{"compound": "Mo1 W3", "space_group": "P-1", "method": "SCAN", "remark": "doubtful: it includes the strain energy of another functional's geometry", "ΔE vs. P2/m order [meV atom⁻¹]": -0.930}
{"compound": "Al2 In1 N4 Sc1", "space_group": "Cmmm", "method": "PBEsol", "ΔE vs. P2/m order [meV atom⁻¹]": 117.5}
{"compound": "Pb1 S1 Se1 Sn1", "space_group": "P2_1/m", "method": "PET-OMAD-S (machine-learned potential)", "ΔE vs. P2/m order [meV atom⁻¹]": -9.298}
{"compound": "Hf1 N3 Zr2", "space_group": "P2_1/m", "method": "LDA", "remark": "doubtful: it includes the strain energy of another functional's geometry", "ΔE vs. P2/m order [meV atom⁻¹]": -2.990}
{"compound": "Bi1 Sb1 Te3", "space_group": "Cm", "method": "PET-OMAD-S+D3(BJ) (machine-learned potential)", "ΔE vs. P2/m order [meV atom⁻¹]": 0.053}
{"compound": "Hf2 N3 V1", "space_group": "P2_1/m", "method": "TPSS", "remark": "doubtful: it includes the strain energy of another functional's geometry", "ΔE vs. P2/m order [meV atom⁻¹]": 8.455}
{"compound": "SnGeTe2", "space_group": "P2/m", "system": "P4/mmm order", "method": "PBEsol", "remark": "doubtful", "ΔE vs. P2/m order [meV atom⁻¹]": 20.90}
{"compound": "Pb2 Se3 Sn1", "space_group": "Fmmm", "method": "r²SCAN", "remark": "doubtful: it includes the strain energy of another functional's geometry", "ΔE vs. P2/m order [meV atom⁻¹]": 1.213}
{"compound": "Pt2SSe3", "space_group": "P21/m", "method": "LAK", "remark": "doubtful: it includes the strain energy of another functional's geometry", "ΔE vs. P2/m order [meV atom⁻¹]": -1.691}
{"compound": "Al2 Co1 Ni1", "space_group": "Pmmm", "method": "MEAM (force field)", "ΔE vs. P2/m order [meV atom⁻¹]": 0.450}